hexagonal Zn3Au2IrZr3 (No. 189) by BEEF-vdW -> atomic volume 18 Å^3/atom
GaAl2As3 (P3m1), +2.4% biaxial strain in the (11-20) plane by PBEsol+D3 -> atomic volume 24 Å^3/atom
monoclinic Ga2Mg2CaN4 (No. 8), in the CaMg2Al2N4 lattice by GGA-PBEsol -> min. optical phonon freq. at Γ (imag. as negative) 109.9 cm^-1, ε∞ (isotropic average) 5.945, n∞ (orientational average) 2.438
monoclinic W2NbZrC2 (No. 6) by GGA-PBEsol -> longitudinal acoustic velocity (polycrystalline average) 5.963 km s⁻¹, speed of sound (shear waves, polycrystal) 3.296 km s⁻¹, Debye temperature from elastic wave velocities 458.6 K
trigonal Zn3S2Se (No. 156), (0001) biaxial strain, ε = -1.5% by GGA-PBEsol -> a 3.796 angstrom, cell parameter along the c axis 9.544 angstrom, density ρ 4.729 g/cm3, mean distance to the closest neighbouring atom 2.327 angstrom, min. Se–1NN distance 2.387 angstrom, maximum first-shell bond length around selenium 2.434 angstrom
orthorhombic SiGe3S4Se4 (No. 44) by HSE06+D3(BJ) -> formation energy per atom -0.5 eV atom⁻¹
cubic InRu2Hf (No. 225) by rev-vdW-DF2 -> atomic volume 17 Å^3/atom
rhombohedral AlCu2Ca (No. 166) by HSE (remark: doubtful: it includes the strain energy of another functional's geometry) -> formation energy per atom -0.3 eV atom⁻¹
trigonal GaKAsH (No. 156) by LDA -> electron band mass 0.08 m₀
InGa4Sb5 (R3m) by HSE12s -> calculated band gap 0.5 eV
trigonal Sn6STe5 (No. 164), pressure: 4 GPa by r²SCAN -> atomic volume 29 Å^3/atom
monoclinic In4O5Te (No. 12) by GGA-PBEsol -> formation energy per atom -1.0 eV atom⁻¹
antiperovskite Mn4N (Pm-3m), +1.5% uniaxial strain along [001], other dimensions held by HSE -> density of states within about 0.2 eV of the Fermi energy 0.539 states/eV per atom, DOS spin polarization near EF -83.36 %, largest atomic spin magnetic moment 4.209 μB, energy relative to the unstrained structure 1.230 meV per atom, σ_uniaxial (tensile > 0) 1.969 GPa [lab value: unstrained Mn4N (Pm-3m): ordered moment 3.9 μB (for Mn, corner site, neutron diffraction)]
Ta2Cu (I4/mmm) by AM05 -> atomic volume 16 Å^3/atom
tetragonal Pt3Mo (No. 123) by PET-MAD-S 1.6 (machine-learned potential) -> atomic volume 15 Å^3/atom
rhombohedral ZnMgO2 (No. 166), uniaxial strain ∥ [0001]: +1.6%, transverse dimensions constant by r²SCAN -> mean distance to the closest neighbouring atom 2.121 angstrom, min. Mg–1NN distance 2.104 angstrom, maximum first-shell bond length around magnesium 2.120 angstrom
monoclinic InTiAg2O4 (No. 12), in the Ag2CrInO4 lattice by N12 -> calculated band gap 0.0 eV
tetragonal ZnY2Sb4 (No. 115) by GGA-PBEsol -> elastic tensor component C33 74.87 GPa, elastic tensor component C44 37.18 GPa, Hill-averaged Poisson ratio 0.269, longitudinal acoustic velocity (polycrystalline average) 4.113 km s⁻¹, speed of sound (shear waves, polycrystal) 2.311 km s⁻¹, Debye temperature from elastic wave velocities 260.8 K
tetragonal ZnTi5 (No. 123) by HSE -> density of states within about 0.2 eV of the Fermi energy 0.843 states/eV per atom
rhombohedral Nb3N2 (No. 167) by LDA -> density of states within about 0.2 eV of the Fermi energy 0.518 states/eV per atom
trigonal Cu2YLaO4 (No. 164) by GGA-PBEsol -> min. optical phonon freq. at Γ (imag. as negative) 33.23 cm^-1
tetragonal HfNb8 (No. 139), in the Nb8V lattice by rev-vdW-DF2 -> density of states within about 0.2 eV of the Fermi energy 1.441 states/eV per atom
rhombohedral Al3VZr2 (No. 166), uniaxial strain ε = +1.2% along [0001] by HSE12s -> calculated band gap 0.0 eV
GeS2 (Pna21), on the lattice of SiS2 by r²SCAN -> total (electronic + ionic) dielectric constant 9
tetragonal Al2ZnTa (No. 123) by rev-vdW-DF2 -> density of states within about 0.2 eV of the Fermi energy 0.445 states/eV per atom, average electron speed at the Fermi level 6.148 10⁵ m/s
cubic Zn3CuTe4 (No. 215) by PET-OMat-S (machine-learned potential) -> atomic volume 28 Å^3/atom
HfNi2Cu (P4/mmm) by GGA-PBEsol -> density of states within about 0.2 eV of the Fermi energy 0.308 states/eV per atom, average electron speed at the Fermi level 5.489 10⁵ m/s, G_Hill 78.48 GPa, Young's modulus (Voigt–Reuss–Hill average) 205.3 GPa, elastic tensor component C11 247.2 GPa, elastic tensor component C12 163.1 GPa
tetragonal Ga2AgSc3 (No. 123) by rVV10 (remark: doubtful: it includes the strain energy of another functional's geometry) -> formation energy per atom -0.5 eV atom⁻¹
cubic AlAgPdHf (No. 216), pressure: 20 GPa by GAM -> calculated band gap 0.0 eV
monoclinic HfK2Br6 (No. 12) by PET-MAD-S 1.6 (machine-learned potential) -> formation energy per atom -2.0 eV atom⁻¹
Ba2Al4Si3Ge (P-4m2) by PET-MAD-S 1.6 (machine-learned potential) -> G_Hill 28.75 GPa, Young's modulus (Voigt–Reuss–Hill average) 74.69 GPa, elastic tensor component C11 87.12 GPa, elastic tensor component C12 52.80 GPa, elastic tensor component C13 42.91 GPa, elastic tensor component C33 106.3 GPa
rhombohedral GaInCdSiO6 (No. 146) by GGA-PBEsol -> G_Hill 69.54 GPa, Young's modulus (Voigt–Reuss–Hill average) 185.7 GPa, elastic tensor component C11 332.5 GPa, elastic tensor component C12 164.2 GPa, elastic tensor component C13 109.8 GPa, elastic tensor component C33 275.3 GPa